We ran HSE06 on r²SCAN+rVV10 geometries on a free-standing (110) film of 8 cation layers cut from polar orthorhombic (Pca21) Hf0.5Zr0.5O2 (polar axis c, Hf and Zr in alternate planes, at -1.5% biaxial strain, bare) (remark: not checked against measurements) and found that its surface energy γ (mean of both faces, relative to the equally strained crystal) is 1.67 J m-2, its E_rel (ref. bulk m-phase, P21/c, at zero strain) is 553.5 meV per cation, its energy of the equally strained parent crystal relative to the unstrained bulk monoclinic (P21/c) phase is 89.2 meV per cation and its abs(E_vac(top face) − E_vac(bottom face)) is 0.01 eV.
We ran LDA on r²SCAN+rVV10 geometries on a T-phase (P42/nmc) ZrO2 (101) film with 8 layers of metal ions and vacuum on both sides (3.6 × 3.6 × 5.2 Å cell setting, bare surfaces, lateral lattice parameters relaxed, areas from the unrelaxed slab) (remark: not checked against measurements) and found that its surface energy γ (mean of both faces) is 1.21 J m-2, its energy above the bulk monoclinic (P21/c) polymorph is 268.5 meV per cation, its energy of the parent bulk crystal relative to the bulk monoclinic (P21/c) phase is 54.7 meV per cation and its abs(E_vac(top face) − E_vac(bottom face)) is 0.01 eV.
We ran one-shot HSE06 on r²SCAN+rVV10 orbitals and geometries on a free-standing (111) slab of polar orthorhombic (Pca21) HfO2 with 5 cation layers (polar axis along c, under +3% biaxial strain, 1 OH⁻ adsorbed on the positive surface and 1 H⁺ on the negative surface per 48 Å² cell) (remark: not checked against measurements) and found that its surface energy γ (mean of both faces, relative to the equally strained crystal and free H2O at 0 K) is 1.11 J m-2, its energy relative to the bulk monoclinic (P21/c) phase without strain and free H2O at 0 K is 460.0 meV per cation, its energy of the equally strained parent crystal relative to the unstrained bulk monoclinic (P21/c) phase is 130.6 meV per cation and its energy of reaction of the pristine film with H2O, per charge pair formed on its faces (negative if exothermic) is -1.792 eV.
When a Co1 Si2(553) slab (CaF₂ structure, non-reconstructed, cut off-axis from (111), complete Si–Co–Si sandwich atop each terrace, step-edge termination of minimum PBEsol energy midway between the Si-rich and Co-rich limits, fewest neighbors on Co (6), no excess of either element) is calculated with LDA on rescaled PBEsol geometries (remark: not checked against measurements), the surface energy γ is 1.99 J m-2.
We ran one-shot HSE06 on r²SCAN+rVV10 orbitals and geometries on free-standing TiO2(001) (α-PbO2-type parent phase, Pbcn, No. 60, thickness of 7 cation layers) (indices based on a 4.5 × 5.5 × 4.9 Å unit cell, bare surfaces) (remark: not checked against measurements) and found that its surface energy γ (mean of both faces) is 1.18 J m-2.